Calculations on Pd2Al [Pnma] with vdW-DF2 yield a formation energy of -0.76 eV/atom. Calculations on Fe4O5 [Cmcm, #63] with PBE+U yield a formation energy of -1.53 eV/atom.